Task: estimate the PBEsol on HSE06 geometries result for a nearest-neighbor Y_Al–Ge_Al pair in wurtzite AlN (charge 0, spin 1/2, about C1 symmetry, nucleus: Al with 4 N at 1.87 to 1.90 Å, 3.17 Å from the atom with the most spin) (remark: this charge is never the stable one; the isotropic part lacks core polarization).
Answer: ²⁷Al isotropic hyperfine coupling constant 25.6 MHz and ²⁷Al dipolar hyperfine coupling b (A∥ = a_iso + 2b) 1.54 MHz

Task: estimate the DD-PBE0 on HSE06 geometries result for a nearest-neighbor Zn_Al–Ca_Al pair in alpha-Al₂O₃ (charge -1, spin 1/2, about C1 symmetry, nucleus: Al with 6 O at 1.85 to 1.96 Å, 1.91 Å from the atom with the most spin) (remark: the isotropic part lacks core polarization).
Answer: ²⁷Al isotropic hyperfine coupling constant -10.1 MHz and ²⁷Al dipolar hyperfine coupling b (A∥ = a_iso + 2b) 2.09 MHz